DFT results

Calculations on triclinic PaPu₂O₈ (space group P1) with DFT-r2SCAN yield an electron density of states mass of 6.3 m_e, an effective density of conduction states at 300 K of 4e+20 per cm³, a distance to the next conduction band of its spin of 0.11 eV, a distance to the conduction bottom of the other spin of 0.64 eV, a hole mass of 15 m_e and a hole density of states mass of 9.6 m_e.
Calculations on AcRuOsSi2 (space group I-4m2) with DFT-r2SCAN yield a states at the Fermi level of 0.32 per eV per atom.
Calculations on monoclinic NaZn₃F₇ (space group C2/c) with r²SCAN shifted to the HSE06 gap yield a refractive index at 589 nm (at 59° from c) of 1.47, a refractive index at 589 nm (along b) of 1.48 and a refractive index at 589 nm (at 26° from a) of 1.49.
With r²SCAN+rVV10, we obtain for Y4SnBiN (space group Cmcm) a field gradient Vzz (Sn) of -4.20 ×10²¹ V/m², a field gradient's asymmetry (Sn) of 0.06, a field gradient Vzz (Bi) of -8.46 ×10²¹ V/m², a field gradient's asymmetry (Bi) of 0.13, a quadrupole coupling size (Bi) of 86.3 MHz and a highest NQR line (Bi) of 14.4 MHz.
Calculations on rhombohedral CaScIn₄O₈ (space group R3m) with DFT-r2SCAN yield a nearest neighbours (Sc–O) of 2.10 Å, a nearest neighbours (In–O) of 2.17 Å and a nearest neighbours (Ca–O) of 2.23 Å.
Calculations on monoclinic PdAuSe₄ (space group P2/m) with DFT-r2SCAN yield a permittivity at 633 nm (ε1) of 4.6 and a permittivity at 633 nm (ε2) of 15.
Calculations on tetragonal GeVO₄ (space group I4̄) with r²SCAN+U yield an energy above hull of 154 meV/atom and a density of 2.91 g/cm³.
Calculations on monoclinic Rb₂PuO₂Br₄ (space group C2/m) with r²SCAN+rVV10 yield a hole mass (along b) of 0.96 m_e, a hole mass (at 20° from [10−1]) of 2.6 m_e and a hole mass (at 18° from [101]) of 8.5 m_e.